Relaxed structures from a DFT study of interstitial H near the interface of amorphous ZrO2 on amorphous Al2O3

They can include metastable forms and reference structures, such as a clean host or a free molecule. Learned potentials proposed many of the starting structures, and made any amorphous part.

A periodic cell (Al52HO158Zr40, charge +1), relaxed in r2SCAN:
251
Lattice="11 0 0 0 11 0 0 0 23.5601" pbc="T T T"
O 0.706 4.475 0.131
Al 3.271 7.112 0.066
Zr 0.016 6.53 0.16
Zr 4.605 2.265 0.437
Zr 1.092 9.431 0.394
O 3.72 5.371 0.514
O 7.095 7.217 0.512
O 2.276 0.125 0.575
O 9.595 3.067 0.555
Zr 8.093 1.775 0.83
Zr 4.468 9.979 1.027
O 10.091 8.263 1.052
Zr 8.022 8.891 1.073
O 1.669 7.516 1.236
O 4.372 7.75 1.388
O 8.591 10.925 1.392
O 7.426 4.941 1.594
O 0.844 1.928 1.691
O 6.297 9.809 1.742
Zr 5.339 5.779 1.873
O 4.311 1.067 1.978
O 4.987 3.654 1.999
O 10.213 5.838 2.094
Zr 10.994 3.795 2.192
O 0.772 9.76 2.408
O 6.923 1.589 2.566
O 3.34 9.854 2.697
Zr 2.082 0.573 2.78
O 1.619 4.311 3.073
Zr 10.632 8.02 3.071
O 8.482 8.93 3.118
Zr 2.965 7.913 3.241
Zr 8.259 5.314 3.416
O 3.929 6.126 3.359
O 6.634 6.686 3.361
Zr 7.404 10.77 3.467
Zr 5.172 2.37 3.601
O 9.488 3.591 3.601
O 1.252 7.03 3.886
O 3.296 1.575 4.122
O 9.064 0.717 4.199
O 6.927 3.895 4.223
O 9.374 6.932 4.391
O 0.977 0.728 4.473
O 6.04 9.548 4.454
Zr 2.646 5.002 4.622
O 4.389 3.903 4.693
Zr 7.441 7.934 4.875
Zr 8.353 2.483 5.044
O 10.897 8.938 4.97
O 6.488 1.405 5.12
O 3.419 8.383 5.142
Zr 10.405 10.816 5.528
O 1.799 3.398 5.645
O 8.461 9.649 5.646
O 7.502 5.959 5.695
Zr 2.337 1.407 5.988
Zr 5.796 4.753 5.989
Zr 10.862 7.145 6.098
O 1.567 5.925 6.173
Zr 4.758 9.44 6.151
O 4.153 0.412 6.286
O 10.037 1.953 6.285
O 10.164 5.165 6.302
O 4.128 5.907 6.436
O 7.694 3.439 6.727
O 6.487 8.299 6.661
O 1.302 10.854 6.78
O 4.849 3.25 7.19
Zr 0.721 4.121 7.217
Zr 5.753 1.413 7.44
Zr 8.469 5.233 7.55
O 1.079 8.087 7.47
O 7.783 0.8 7.632
Zr 7.809 9.683 7.583
O 9.926 10.45 7.582
Zr 2.855 6.905 7.691
O 9.35 7.327 7.651
O 1.572 2.325 7.916
O 5.821 10.354 7.928
O 6.403 5.301 7.973
O 3.746 8.747 7.968
Zr 9.546 1.611 8.263
O 9.993 3.732 8.435
Zr 0.751 9.877 8.466
O 1.524 5.449 8.553
O 3.986 1.009 8.872
Zr 5.084 4.215 9.036
O 6.177 2.42 9.224
O 4.088 6.064 9.42
O 0.006 0.745 9.527
O 8.402 9.298 9.503
Zr 4.319 10.056 9.542
O 8.591 5.59 9.579
Zr 2.258 1.784 9.784
O 3.206 3.655 9.79
O 2.2 10.434 9.837
Zr 9.473 7.454 9.919
O 8.925 2.172 10.136
O 0.06 8.726 10.061
O 5.802 8.508 10.156
O 2.29 7.422 10.282
Zr 2.11 5.351 10.503
O 0.81 3.718 10.64
Zr 9.605 4.057 10.624
O 5.845 10.967 10.682
Zr 5.653 1.903 11.127
O 5.607 4.063 11.074
O 10.664 6.079 11.093
Zr 4.499 7.276 11.071
Zr 7.293 9.628 11.198
Zr 10.194 0.85 11.469
O 3.731 1.607 11.451
O 3.694 9.123 11.462
O 8.47 7.861 11.61
Zr 1.577 8.965 11.572
O 1.304 1.443 11.759
O 8.223 0.351 11.955
O 8.259 4.475 12.158
O 3.268 5.931 12.202
O 6.187 6.579 12.215
O 10.181 2.728 12.282
Al 6.535 4.847 12.287
O 10.959 10.115 12.311
Al 0.89 3.175 12.364
Al 2.76 1.232 12.911
Al 10.79 6.296 12.869
O 6.492 2.134 12.959
O 1.155 7.471 13.024
Al 7.568 7.363 13.129
O 0.7 4.795 13.198
O 6.974 9.114 13.179
O 2.13 10.486 13.413
Al 8.13 1.356 13.532
O 2.236 2.909 13.537
O 9.128 6.331 13.701
O 4.268 0.656 13.83
Al 2.767 6.615 13.794
O 9.828 0.751 13.879
O 6.637 4.641 14.053
Al 8.424 4.567 14.135
Al 0.337 10.688 14.064
O 3.573 8.207 14.152
Al 5.64 1.546 14.418
Al 3.596 10.032 14.436
O 8.661 2.839 14.477
O 7.045 0.483 14.74
O 4.401 5.88 14.674
Al 1.545 4.097 14.817
Al 6.868 9.712 14.846
O 6.789 7.329 14.917
O 0.871 1.208 15.089
Al 10.24 2.134 15.093
O 1.968 5.841 15.23
Al 4.927 7.549 15.186
Al 5.416 4.627 15.304
O 10.823 9.654 15.402
O 10.854 3.842 15.483
O 5.199 9.513 15.462
O 5.244 2.83 15.585
O 8.236 9.191 15.84
O 8.444 5.209 15.979
O 3.078 10.815 15.964
Al 8.211 7.324 16.087
Al 2.2 1.347 16.231
O 2.412 3.194 16.15
O 9.984 7.087 16.396
O 9.666 1.238 16.517
Al 9.339 10.435 16.533
Al 10.259 5.195 16.591
Al 0.057 8.464 16.679
O 4.318 7.371 16.854
Al 2.297 6.282 16.955
O 5.858 4.873 17.072
Al 4.357 10.325 17.178
O 1.628 7.931 17.326
Al 5.519 2.434 17.354
O 5.285 0.766 17.485
Al 7.647 4.672 17.505
O 0.749 5.508 17.503
O 7.269 2.859 17.595
O 7.354 7.167 17.672
Al 8.544 1.669 17.765
O 10.345 9.696 17.82
O 8.038 10.998 17.815
Al 2.52 3.433 17.919
O 2.472 1.577 17.959
O 3.203 5.195 18.044
Al 5.615 7.652 17.997
O 9.624 4.372 18.119
O 5.538 9.371 18.211
O 2.952 10.079 18.387
O 4.362 3.175 18.619
Al 4.902 5.024 18.619
Al 2.117 8.656 18.866
Al 6.904 10.247 18.889
O 1.197 3.56 19.122
Al 0.167 5.078 19.167
O 7.638 5.13 19.242
O 9.202 2.048 19.345
Al 2.586 0.497 19.404
O 5.302 6.614 19.356
Al 8.016 6.964 19.449
Al 10.653 10.376 19.427
O 0.782 0.688 19.722
O 9.751 6.803 19.669
O 7.685 8.852 19.685
Al 8.818 3.842 19.761
O 0.672 9.001 19.849
O 1.135 6.247 20.139
O 3.039 7.939 20.155
O 6.69 0.435 20.262
Al 0.647 2.403 20.344
O 5.362 4.465 20.42
Al 3.99 3.286 20.498
O 2.632 2.034 20.567
Al 0.01 7.548 20.603
O 9.427 10.78 20.599
Al 8.249 1.276 20.719
O 10.334 4.08 20.718
O 3.664 10.712 20.768
O 7.808 3.043 21.012
Al 2.696 6.321 20.992
Al 5.71 6.099 21.18
O 7.255 6.97 21.162
O 2.981 4.532 21.302
Al 5.256 0.294 21.419
Al 7.22 8.706 21.385
Al 3.917 8.903 21.378
H 2.794 1.691 21.46
O 5.005 2.234 21.518
O 5.62 9.389 21.625
Al 6.351 3.458 21.822
O 4.303 6.954 21.929
O 0.368 2.336 22.126
O 0.032 8.043 22.304
Al 9.467 10.624 22.358
O 8.424 1.026 22.487
Al 10.314 3.808 22.6
O 6.363 5.064 22.581
O 1.925 6.325 22.631
O 8.342 9.291 22.603
O 9.388 5.444 22.906
O 3.082 8.92 23.026
Al 2.46 4.522 23.08
O 0.003 10.929 23.114
O 5.053 0.365 23.195
O 2.717 2.715 23.344
Al 1.167 1.476 23.534
O 6.538 2.68 23.462
Al 7.729 5.667 23.529

A periodic cell (Al52HO158Zr40, net moment 1 μB), relaxed in r2SCAN:
251
Lattice="11 0 0 0 11 0 0 0 23.5601" pbc="T T T"
O 0.694 4.499 0.13
Al 3.263 7.13 0.084
Zr 0.005 6.543 0.157
Zr 4.621 2.254 0.428
Zr 1.087 9.441 0.401
O 9.592 3.088 0.511
O 3.717 5.406 0.546
O 7.065 7.238 0.519
O 2.308 0.1 0.647
Zr 8.118 1.778 0.823
O 10.088 8.28 1.055
Zr 8.02 8.904 1.072
Zr 4.454 9.98 1.059
O 1.657 7.53 1.264
O 4.357 7.776 1.417
O 8.589 10.924 1.42
O 0.854 1.923 1.634
O 7.426 4.968 1.594
O 6.298 9.815 1.761
Zr 5.338 5.787 1.88
O 4.337 1.075 1.998
O 4.996 3.669 2.001
Zr 0 3.774 2.144
O 10.208 5.85 2.111
O 0.773 9.763 2.424
O 6.953 1.608 2.588
Zr 2.078 0.591 2.78
O 3.351 9.872 2.761
O 1.609 4.3 3.064
Zr 10.632 8.021 3.065
O 8.483 8.924 3.121
Zr 2.955 7.929 3.26
Zr 8.282 5.322 3.397
O 3.923 6.142 3.371
O 6.637 6.685 3.379
Zr 7.406 10.772 3.457
Zr 5.177 2.384 3.593
O 9.485 3.577 3.563
O 1.244 7.027 3.91
O 3.29 1.599 4.124
O 9.065 0.713 4.206
O 6.937 3.909 4.221
O 9.378 6.939 4.4
O 0.968 0.745 4.476
O 6.042 9.553 4.464
Zr 2.637 4.999 4.601
O 4.393 3.918 4.689
Zr 7.447 7.933 4.881
Zr 8.352 2.488 5.026
O 10.902 8.945 4.971
O 6.482 1.422 5.138
O 3.414 8.367 5.177
Zr 10.406 10.818 5.53
O 1.8 3.402 5.648
O 7.509 5.969 5.713
O 8.468 9.648 5.654
Zr 2.336 1.413 5.984
Zr 5.808 4.756 5.985
Zr 10.88 7.145 6.085
O 1.583 5.923 6.174
Zr 4.761 9.445 6.152
O 4.15 0.416 6.286
O 10.034 1.958 6.282
O 10.176 5.165 6.295
O 4.148 5.91 6.458
O 7.702 3.446 6.719
O 6.49 8.305 6.67
O 1.304 10.857 6.781
O 4.85 3.256 7.186
Zr 0.729 4.13 7.22
Zr 5.757 1.422 7.429
Zr 8.478 5.238 7.546
O 1.087 8.092 7.464
O 7.786 0.805 7.641
Zr 7.809 9.691 7.584
O 9.929 10.456 7.586
Zr 2.868 6.911 7.683
O 9.365 7.322 7.654
O 1.568 2.328 7.917
O 5.82 10.363 7.927
O 6.415 5.299 7.979
O 3.749 8.754 7.978
Zr 9.552 1.618 8.258
O 10 3.74 8.435
Zr 0.753 9.877 8.464
O 1.528 5.463 8.555
O 3.984 1.018 8.877
Zr 5.083 4.224 9.03
O 6.176 2.429 9.219
O 4.088 6.073 9.428
O 0.008 0.751 9.528
O 8.4 9.296 9.5
Zr 4.316 10.065 9.543
O 8.592 5.593 9.579
Zr 2.251 1.787 9.786
O 3.205 3.659 9.785
O 2.198 10.441 9.836
Zr 9.475 7.456 9.916
O 8.928 2.178 10.132
O 0.062 8.727 10.059
O 5.795 8.513 10.16
O 2.291 7.428 10.3
Zr 2.112 5.354 10.504
O 0.814 3.721 10.643
Zr 9.603 4.062 10.625
O 5.844 10.973 10.681
Zr 5.641 1.91 11.118
O 5.6 4.067 11.07
O 10.664 6.08 11.094
Zr 4.489 7.287 11.082
Zr 7.291 9.629 11.195
Zr 10.188 0.858 11.47
O 3.72 1.611 11.452
O 3.692 9.138 11.465
O 8.466 7.862 11.606
Zr 1.573 8.969 11.582
O 1.296 1.447 11.762
O 8.217 0.355 11.945
O 8.251 4.475 12.15
O 3.261 5.927 12.206
O 6.183 6.583 12.211
O 10.178 2.736 12.28
Al 6.529 4.85 12.283
O 10.947 10.116 12.306
Al 0.888 3.181 12.37
Al 2.748 1.233 12.912
Al 10.787 6.297 12.872
O 6.478 2.13 12.951
O 1.148 7.472 13.029
Al 7.565 7.364 13.127
O 0.698 4.798 13.204
O 6.974 9.116 13.173
O 2.119 10.479 13.398
Al 8.116 1.355 13.527
O 2.232 2.911 13.542
O 9.121 6.331 13.69
O 4.253 0.654 13.828
Al 2.763 6.603 13.808
O 9.815 0.751 13.868
O 6.627 4.646 14.047
Al 8.414 4.57 14.139
O 3.567 8.201 14.14
Al 0.323 10.685 14.063
Al 5.625 1.545 14.415
Al 3.586 10.023 14.425
O 8.648 2.838 14.466
O 7.032 0.48 14.728
O 4.39 5.883 14.668
Al 1.534 4.092 14.836
Al 6.862 9.709 14.844
O 6.784 7.331 14.91
O 0.858 1.208 15.07
Al 10.224 2.132 15.093
O 1.955 5.836 15.248
Al 4.92 7.55 15.188
Al 5.41 4.636 15.307
O 5.191 9.506 15.443
O 10.821 9.649 15.401
O 10.835 3.842 15.481
O 5.221 2.841 15.559
O 8.231 9.188 15.832
O 3.051 10.784 15.948
O 8.427 5.219 15.965
Al 8.204 7.318 16.09
Al 2.192 1.337 16.21
O 2.392 3.196 16.163
O 9.979 7.087 16.384
O 9.641 1.229 16.507
Al 9.326 10.428 16.543
Al 10.237 5.191 16.603
Al 0.056 8.459 16.685
O 4.323 7.381 16.854
Al 2.252 6.25 16.99
O 5.853 4.902 17.061
Al 4.351 10.301 17.161
Al 5.494 2.423 17.325
O 1.625 7.921 17.337
O 5.272 0.752 17.412
O 7.24 2.852 17.534
Al 7.641 4.659 17.502
O 0.707 5.505 17.535
O 7.355 7.168 17.676
Al 8.506 1.663 17.751
O 10.342 9.694 17.819
O 8.021 10.982 17.811
O 2.461 1.544 17.917
Al 2.514 3.387 17.959
Al 5.613 7.636 18.004
O 9.563 4.367 18.098
O 3.181 5.18 18.072
O 5.549 9.362 18.201
O 2.982 10.068 18.388
O 4.393 3.168 18.58
Al 4.893 4.987 18.629
Al 2.132 8.655 18.874
Al 6.908 10.226 18.906
O 1.132 3.544 19.124
Al 0.124 5.055 19.213
O 7.598 5.114 19.246
O 9.116 2.057 19.329
Al 2.657 0.51 19.412
O 5.301 6.591 19.361
Al 10.676 10.371 19.424
Al 8.002 6.948 19.454
O 9.736 6.835 19.645
O 0.834 0.634 19.721
O 7.672 8.834 19.706
Al 8.792 3.837 19.774
O 0.677 8.983 19.841
O 1.12 6.236 20.157
O 3.042 7.915 20.161
O 6.681 0.421 20.272
O 2.725 2.015 20.425
Al 0.958 2.307 20.378
O 5.328 4.434 20.445
Al 3.962 3.216 20.567
Al 0.001 7.544 20.595
O 9.436 10.783 20.581
Al 8.243 1.276 20.721
O 10.23 4.247 20.734
O 3.71 10.64 20.764
Al 2.681 6.304 21.001
O 7.815 3.041 21.058
Al 5.696 6.078 21.179
O 7.252 6.944 21.178
O 2.964 4.521 21.34
Al 5.256 0.283 21.446
Al 7.227 8.681 21.409
Al 3.941 8.864 21.392
O 5.04 2.217 21.585
O 5.639 9.364 21.678
Al 6.353 3.457 21.845
O 4.304 6.952 21.941
H 2.331 0.561 21.98
O 0.4 2.404 22.083
O 0.027 8.05 22.3
Al 9.492 10.615 22.334
O 8.425 0.997 22.493
Al 10.308 3.842 22.544
O 6.342 5.064 22.601
O 1.926 6.344 22.65
O 8.37 9.279 22.605
O 9.375 5.491 22.943
O 3.079 8.921 23.038
Al 2.462 4.54 23.109
O 0.021 10.935 23.103
O 5.058 0.344 23.224
Al 1.275 1.485 23.443
O 2.743 2.77 23.432
O 6.563 2.693 23.5
Al 7.711 5.695 23.524

A periodic cell (Al52HO158Zr40, net moment 1 μB), relaxed in r2SCAN:
251
Lattice="11 0 0 0 11 0 0 0 23.5601" pbc="T T T"
O 0.715 4.465 0.102
Al 3.272 7.109 0.063
Zr 0.038 6.531 0.157
Zr 4.61 2.26 0.447
O 6.991 7.185 0.448
Zr 1.102 9.426 0.399
O 9.602 3.053 0.535
O 3.728 5.373 0.505
O 2.286 0.127 0.569
Zr 8.106 1.754 0.831
O 10.15 8.306 1.01
Zr 4.479 9.966 1.023
O 1.706 7.506 1.21
Zr 8.029 8.75 1.151
O 4.37 7.758 1.383
O 8.562 10.906 1.422
O 7.425 4.946 1.559
O 0.845 1.916 1.677
O 6.293 9.776 1.742
Zr 5.356 5.811 1.871
O 4.344 1.069 1.987
O 4.987 3.67 1.984
O 10.27 5.816 2.082
Zr 10.99 3.787 2.18
O 0.8 9.756 2.402
O 6.954 1.652 2.584
O 3.353 9.865 2.698
Zr 2.077 0.566 2.773
O 1.634 4.278 3.054
Zr 10.562 8.005 3.059
Zr 2.926 7.928 3.23
O 8.511 9.022 3.195
Zr 8.318 5.384 3.34
O 6.649 6.737 3.341
O 3.918 6.157 3.353
Zr 7.381 10.789 3.391
Zr 5.164 2.417 3.607
O 9.486 3.582 3.576
O 1.245 7.001 3.878
O 3.284 1.592 4.114
O 6.921 3.963 4.212
O 8.988 0.699 4.296
O 9.379 6.945 4.429
O 0.956 0.732 4.463
O 6.072 9.614 4.495
Zr 2.617 5.032 4.588
O 4.37 3.942 4.69
Zr 7.441 7.961 4.907
Zr 8.333 2.533 5.032
O 10.948 8.949 4.971
O 3.414 8.414 5.133
O 6.417 1.517 5.17
Zr 10.398 10.799 5.54
O 1.781 3.421 5.633
O 7.48 6.019 5.747
O 8.545 9.533 5.753
Zr 2.312 1.431 5.967
Zr 5.804 4.778 5.977
Zr 10.868 7.166 6.097
O 1.566 5.943 6.178
Zr 4.74 9.465 6.155
O 4.123 0.437 6.302
O 10.05 2.006 6.29
O 10.157 5.181 6.304
O 4.139 5.944 6.45
O 7.686 3.477 6.723
O 6.457 8.338 6.686
O 1.293 10.874 6.784
O 4.83 3.284 7.19
Zr 0.709 4.136 7.205
Zr 5.748 1.448 7.398
O 1.083 8.108 7.478
O 7.784 0.821 7.594
Zr 8.464 5.264 7.562
Zr 7.792 9.708 7.612
O 9.931 10.489 7.614
Zr 2.859 6.916 7.687
O 9.379 7.31 7.705
O 1.582 2.349 7.914
O 5.806 10.4 7.941
O 6.403 5.318 7.992
O 3.738 8.77 7.978
Zr 9.547 1.631 8.243
O 9.991 3.755 8.449
Zr 0.756 9.893 8.468
O 1.523 5.461 8.555
O 3.982 1.037 8.904
Zr 5.08 4.234 9.025
O 6.176 2.438 9.207
O 4.078 6.081 9.423
O 0.026 0.783 9.529
O 8.402 9.306 9.518
Zr 4.317 10.08 9.543
O 8.576 5.595 9.606
Zr 2.247 1.799 9.784
O 3.202 3.669 9.809
Zr 9.48 7.457 9.924
O 2.199 10.443 9.85
O 8.92 2.174 10.131
O 0.06 8.743 10.067
O 5.797 8.518 10.158
O 2.286 7.432 10.307
Zr 2.103 5.355 10.5
O 0.804 3.721 10.648
Zr 9.599 4.056 10.618
O 5.844 10.975 10.702
Zr 5.631 1.918 11.1
O 5.605 4.075 11.069
O 10.671 6.084 11.097
Zr 4.488 7.289 11.073
Zr 7.288 9.629 11.207
Zr 10.195 0.851 11.457
O 3.717 1.617 11.467
O 3.695 9.136 11.475
O 8.469 7.866 11.622
Zr 1.577 8.974 11.575
O 1.292 1.444 11.772
O 8.232 0.343 11.955
O 8.257 4.478 12.164
O 3.266 5.933 12.209
O 6.182 6.588 12.219
O 10.169 2.724 12.282
Al 6.533 4.857 12.278
O 10.951 10.116 12.315
Al 0.877 3.175 12.367
Al 2.748 1.233 12.917
O 6.483 2.123 12.939
Al 10.788 6.298 12.872
O 1.151 7.472 13.039
Al 7.565 7.365 13.132
O 0.684 4.791 13.207
O 6.966 9.113 13.19
O 2.121 10.482 13.414
Al 8.124 1.356 13.52
O 2.225 2.91 13.542
O 9.125 6.332 13.707
O 4.252 0.659 13.846
Al 2.76 6.614 13.797
O 9.818 0.746 13.888
O 6.632 4.644 14.045
Al 8.419 4.563 14.123
Al 0.326 10.685 14.063
O 3.57 8.204 14.161
Al 5.634 1.549 14.405
Al 3.587 10.028 14.435
O 8.651 2.836 14.476
O 7.039 0.487 14.735
O 4.395 5.882 14.685
Al 1.537 4.084 14.82
O 6.787 7.318 14.923
Al 6.865 9.72 14.85
O 0.863 1.198 15.093
Al 10.228 2.123 15.096
O 1.961 5.827 15.23
Al 4.928 7.549 15.192
Al 5.42 4.631 15.3
O 10.818 9.647 15.405
O 10.848 3.827 15.486
O 5.199 9.513 15.463
O 5.245 2.838 15.568
O 8.232 9.186 15.839
O 8.438 5.2 15.977
O 3.058 10.786 15.967
Al 8.209 7.314 16.087
Al 2.195 1.325 16.233
O 2.406 3.176 16.151
O 9.982 7.076 16.392
O 9.654 1.226 16.52
Al 9.339 10.423 16.535
Al 10.247 5.177 16.588
Al 0.054 8.454 16.678
O 4.34 7.382 16.863
Al 2.269 6.258 16.955
O 5.865 4.859 17.071
Al 4.367 10.307 17.168
Al 5.512 2.432 17.335
O 1.628 7.915 17.315
O 5.261 0.769 17.431
Al 7.655 4.646 17.507
O 0.73 5.491 17.505
O 7.264 2.837 17.602
O 7.368 7.164 17.681
Al 8.539 1.646 17.778
O 10.343 9.683 17.823
O 8.04 10.973 17.828
Al 2.517 3.412 17.918
O 2.46 1.557 17.962
O 3.198 5.186 18.03
Al 5.633 7.653 18.006
O 9.61 4.333 18.104
O 5.562 9.374 18.219
O 2.966 10.06 18.381
O 4.348 3.162 18.599
Al 4.897 5.016 18.608
Al 2.131 8.636 18.854
Al 6.94 10.205 18.926
O 1.188 3.544 19.116
Al 0.154 5.066 19.175
O 7.647 5.109 19.243
Al 2.596 0.474 19.405
O 9.219 2.015 19.352
O 5.312 6.601 19.351
Al 10.657 10.35 19.44
Al 8.031 6.936 19.457
O 9.772 6.76 19.648
O 0.79 0.66 19.726
O 7.708 8.815 19.721
Al 8.819 3.813 19.76
O 0.682 8.974 19.829
O 1.155 6.228 20.121
O 3.052 7.924 20.141
O 6.707 0.416 20.264
Al 0.655 2.377 20.336
O 5.367 4.442 20.385
Al 3.998 3.269 20.485
O 2.636 2.019 20.561
Al 0.025 7.522 20.588
O 9.436 10.737 20.622
Al 8.272 1.24 20.735
O 10.329 4.08 20.709
O 3.677 10.695 20.756
O 7.821 3.008 21.01
Al 2.711 6.308 20.984
Al 5.713 6.067 21.169
O 7.268 6.925 21.167
O 2.996 4.518 21.289
Al 5.266 0.274 21.418
Al 7.228 8.658 21.432
Al 3.93 8.884 21.371
H 2.796 1.698 21.464
O 5.015 2.21 21.491
O 5.632 9.37 21.61
Al 6.36 3.414 21.813
O 4.315 6.938 21.912
O 0.369 2.326 22.11
O 0.036 8.021 22.274
Al 9.454 10.565 22.395
O 8.423 0.981 22.496
O 6.359 5.018 22.549
Al 10.321 3.808 22.593
O 1.937 6.316 22.614
O 8.341 9.231 22.653
O 9.388 5.444 22.905
O 3.095 8.912 23.007
Al 2.473 4.516 23.072
O 0.002 10.918 23.115
O 5.053 0.354 23.188
O 2.727 2.707 23.328
Al 1.166 1.464 23.525
O 6.544 2.647 23.454
Al 7.712 5.657 23.492
